Calculated properties

indium interstitial close to the amorphous Al2O3/amorphous InGa3Zn2O8 interface, 1.7 Å into the amorphous InGa3Zn2O8 from interface 1, bonded to 5 O at charge +3, bonded to 3 O + 1 Zn at charge +1, Fermi level at the VBM of amorphous InGa3Zn2O8, against tetragonal In by r2SCAN (remark: one site in one model; not converged with the cell's size; not checked against measurements) -> E_f (q = +2) -2.37 eV
zinc-blende BP (F-43m, cubic), point defect Cl_P, q = +2 by HSE06 (partly with r2SCAN force constants) + T-matrix (remark: not checked against measurements; from a small supercell, whose images affect the defect strongly) -> lowest resonant phonon-scattering frequency, sharp or broad, from the scattering phase shifts 4.3 THz
CH3O on the methylcyclopentadienyl-modified Ir(211) slab (initial MeCp surface density 1.6 per nm²), cell cross-section 1.82 nm^2 by rev-vdW-DF2 -> net charge of the adsorbed species by Bader analysis -0.44 e, adsorption-induced work function change -0.10 eV, wavenumber of the stiffest harmonic adsorbate mode 2991 cm⁻¹
the reaction CoCp(CO)2* → Co(cyclo[CCHCHCHCH])(CO)2* + H* on Co/Si-terminated CoSi(100) precovered with 14.1 Si per nm², 1.56 nm² cell by harmonic transition-state theory on RPBE//rev-vdW-DF2 (remark: the barrier may be too high, as the path starts above the reactants' lowest state; the surface itself rearranges; may be too fast, as any rise to the separated fragments isn't counted) -> base-10 logarithm of the reactive sticking coefficient at 300 °C -16.0